Computed values

We ran WC on TiAlO3 (Pnma) (remark: doubtful: it includes the strain energy of another functional's geometry) and found that its formation enthalpy is -3.00 eV/atom.